[LAK ΔSCF on r2SCAN geometries] amorphous InGaZnO4 (a-InGaZnO4), Zn atom (neighbours O at 1.94, 2.08 and 2.10 Å; H at 1.60 Å; nearest metal In at 2.88 Å; 1.6 Å from the defect) at interstitial H (charge -1; as H on metal; nearest metals Zn at 1.6 Å, In at 2.0 Å, Zn at 2.5 Å, Zn at 2.5 Å and Ga at 3.0 Å) (remark: not checked against measurements; a learned potential made the glass; usually not the lowest form at this charge; without the cell's charged background, about 0.2 eV higher per unit of positive charge): Zn 2p core-level binding energy shift relative to the Zn average in the defect-free film = 0.30 eV
[a collision-limit estimate on r2SCAN-D4//PBE0-D3(BJ) with Lindemann falloff] the gas-phase reaction CH3CHNH → CH3CHN + H (remark: not checked against measurements): log10 of the upper-bound rate coefficient in s⁻¹ (300 °C, 100 Pa N2 buffer gas) = -15.8
[DFT (r2SCAN)] H interstitial in amorphous Ga-Zn-O (Ga:Zn = 2:1), charge +1, as a hydroxyl whose O is bonded to Zn at 2.00 Å, Zn at 2.00 Å, Zn at 2.14 Å, with the next O 2.34 Å from H (remark: a learned potential made the glass; this method's wavenumbers just missed their lab check): harmonic O-H stretching frequency = 3675 cm-1, bond length d(O-H) = 0.970 angstrom, net Bader charge of H = 0.59 e
[ωB97M-V//ωB97X-D3(BJ)] reactant complex of the gas-phase reaction Hf(CH3O)3Cp + Si(NH2)4 → Hf(NHSi(NH2)3)(CH3O)2Cp + CH3OH, singlet; second reactant: a molecular model of an amino group; surface modeled: silicon nitride (remark: not checked against measurements): ΔH_298 with respect to the isolated reactants = -59.2 kJ/mol
[B2GP-PLYP-D3(BJ)//ωB97X-D3(BJ)] gas-phase EI fragmentation AlH2(NiPr2) + e⁻ → [AlH(NiPr2)]⁺ + H + 2e⁻ (remark: not checked against measurements): thermodynamic threshold energy at 0 K = 9.40 eV
[BEEF-vdW on rescaled rev-vdW-DF2 geometries] Cu in place of one Al atom in the top plane of the Al/Sc-terminated Al3Sc(111) surface (remark: the same calculation in rev-vdW-DF2 missed its lab check on pure metals): energy to replace one aluminum atom with copper using the elemental solids as reservoirs = 0.50 eV, solute segregation energy (zero at the corresponding site 4.9 Å deep, negative where this site is more stable) = 0.22 eV
[PBE0-D3(BJ)] gaseous AlH: distance from the central Al to the ligand H atom = 1.665 angstrom, central Al atomic charge from intrinsic atomic orbitals = 0.26 e, Bader charge of the central Al atom = 0.78 e
[detailed balance with unit sticking on rev-vdW-DF2] Si-terminated tetragonal MoSi2(112) with adsorbed cyclo[CH(SiH3)CHCHCHCH] (remark: this method missed its lab check on binding energies): log10(k_des/s⁻¹) at 200 °C = 0.9, log10(k_des/s⁻¹) at 300 °C = 3.9, log10(k_des/s⁻¹) at 400 °C = 6.0
[DFT (r2SCAN)] amorphous In-Ga mixed oxide with a molar In-to-Ga ratio of 3:1, In atom (bonded to 5 O; 2.58 Å from the defect) at interstitial H (charge +1; as a hydroxyl; nearest metals Ga at 2.4 Å, In at 2.5 Å, Ga at 2.5 Å, In at 2.6 Å and In at 3.3 Å) (remark: such values missed their lab check, which had only other elements; a learned potential made the glass): C_Q(¹¹⁵In) = -49 MHz, quadrupole asymmetry parameter η = 0.87
[PBEsol + Boltzmann transport with a constant relaxation time] half-Heusler BiAuCa, r2SCAN structure (remark: the same calculation in r2SCAN missed its lab check on Hall coefficients for a constant mean free path; without dispersion, so weakly bound layers or chains may lie too far apart): ordinary low-field Hall coefficient RH at 295 K (negative for electrons) = -38.1 ×10⁻¹⁰ m³/C
[DFT (LDA)] Hf0.5Zr0.5O2:Eu (18.8 cat%) in the monoclinic P21/c phase with compensating V_O on 4.69% of sites, stress-free, one quasi-random Hf13Zr13Eu6O61 cell (remark: not checked against measurements): shortest edge length of the pseudo-cubic unit cell = 5.158 angstrom, bpc (apc ≤ bpc ≤ cpc) = 5.185 angstrom, longest edge of the pseudocubic cell = 5.286 angstrom
[hybrid DFT (HSE06)] rutile MgF2 [P42/mnm, tetragonal], phosphorus substituting for magnesium: closest phosphorus–fluorine distance, charge state +3 = 1.61 angstrom, off-center displacement of P (charge state +3) = 0.00 angstrom, closest phosphorus–fluorine distance, charge state +1 = 1.68 angstrom, off-center displacement of P (charge state +1) = 0.04 angstrom, closest phosphorus–fluorine distance, charge state 0 = 1.98 angstrom, off-center displacement of P (charge state 0) = 0.01 angstrom